| Crystal | Space group | Theory | Result |
|---|---|---|---|
| Ti6Nb2Al | C2/m | r2SCAN meta-GGA | resistivity × MFP, worst axis 22.1 ×10⁻¹⁶ Ω m² |
| Ba2Ni5Zn12 | R-3m | r2SCAN meta-GGA | cell volume per atom 16 Å³ per atom |